{"formula": "ZrMnLiS4", "sg": "Imma", "xc": "r²SCAN", "maximum site-projected spin moment [μ_B]": 3.885}
{"formula": "Cu3Pb3Se5Te", "sg": "P3m1", "xc": "PBEsol+DMFT", "calculated bandgap energy [eV]": 0.0}